Within r2SCAN+rVV10, C12H13N3S in P-1 is found to have an average Bader charge of C of 0.06 e, an average Bader charge of H of 0.07 e, an average Bader charge of N of -0.55 e and an average Bader charge of S of 0.08 e.

Within r²SCAN, Al2Ni4La2Ca in C2/m is found to have an average Bader charge of Ca of 1.36 e, an average Bader charge of La of 1.17 e, an average Bader charge of Ni of -1.43 e and an average Bader charge of Al of 1.00 e.

Ga2CuIr4Ni in P4/mmm was studied in r²SCAN, where its average Bader charge of Ni equals 0.44 e, its average Bader charge of Ir equals -0.63 e, its average Bader charge of Cu equals 0.35 e and its average Bader charge of Ga equals 0.86 e.

Within r²SCAN, SnPdCa in P-62m is found to have an average Bader charge of Ca of 1.38 e, an average Bader charge of Pd of -1.15 e and an average Bader charge of Sn of -0.23 e.

Ga5InSrBa4 in P-6m2 was studied in r²SCAN, where its average Bader charge of Ba equals 1.07 e, its average Bader charge of Sr equals 1.26 e, its average Bader charge of In equals -2.30 e and its average Bader charge of Ga equals -0.65 e.

Within r²SCAN, AlIr2Sr2Si in P4mm is found to have an average Bader charge of Sr of 1.26 e, an average Bader charge of Ir of -1.89 e, an average Bader charge of Al of 0.86 e and an average Bader charge of Si of 0.40 e.

AcRb3Br6 in P2_1/c was studied in r2SCAN+rVV10, where its average Bader charge of Rb equals 0.85 e, its average Bader charge of Ac equals 2.17 e and its average Bader charge of Br equals -0.79 e.

Bi3La6SbTe2 in C2/m was studied in r2SCAN+rVV10, where its average Bader charge of La equals 1.55 e, its average Bader charge of Bi equals -1.60 e, its average Bader charge of Sb equals -1.69 e and its average Bader charge of Te equals -1.40 e.